Simulation summary

tetragonal Y<sub>2</sub>Ni<sub>3</sub>ZnSi<sub>4</sub> in P-4m2; DFT (r2SCAN); L* value 73; a* coordinate in CIELAB color space -1; b* value 0.00; CIELAB chroma C* 1
orthorhombic AlBO<sub>3</sub> (aluminium orthoborate) in Pnma; r²SCAN + spin-orbit coupling; energy separation of the spin-split valence bands 0.00 meV; valence-band spin-splitting coefficient α 0.00 eV Å; conduction-electron spin splitting 0.00 meV; spin-splitting coefficient α for conduction electrons 0.00 eV Å
rhombohedral Sc<sub>2</sub>MgCo<sub>9</sub> in R-3m; DFT (r2SCAN); local magnetic moment on Sc -0.41 μ_B; local magnetic moment on Mg -0.07 μ_B
hexagonal PuCl<sub>3</sub> (plutonium(III) chloride) in P6<sub>3</sub>/m; r²SCAN+U; total magnetic moment per atom 1.25 Bohr magnetons per atom
tetragonal Nd<sub>2</sub>Ni<sub>2</sub>Cd in P4/mbm; DFT (r2SCAN); R(450 nm) 58 %; R(550 nm) 62 %; R(633 nm) 60 %; R(650 nm) 60 %
monoclinic Na<sub>3</sub>Fe<sub>2</sub>Br<sub>8</sub> in C2/m; r²SCAN+U+rVV10; NN Fe–Br separation 2.40 Å; NN Na–Br separation 2.90 Å
CsLiZrS3 in Cmcm; DFT (r2SCAN); avg. Bader vol. (Cs) 35.9 Å3; avg. Bader vol. (Li) 3.2 Å3; avg. Bader vol. (Zr) 12.8 Å3; avg. Bader vol. (S) 32.0 Å3
cubic Pb (metallic lead) in Fm-3m; DFT (r2SCAN); Pb–Pb nearest-neighbor distance 3.53 Å